Computed values

Calculations on the (11-20) facet of rhombohedral ordered LiTa0.5Nb0.5O3 [No. 148] (slab thickness = 10.4 Å) with WC (remark: doubtful: the cells may differ in a second way, such as a distortion that only some of them made, so their differences needn't come from the stated change) yield an ionization energy of 6.83 eV.